We ran HSE06 hybrid DFT on LaIrPd in Imma (+1.5% biaxial strain in the (001) plane) and found that its computed band gap is 0.00 eV.

We ran HSE06 hybrid DFT on Ta3W2Mo4 in P-3m1 and found that its computed band gap is 0.00 eV.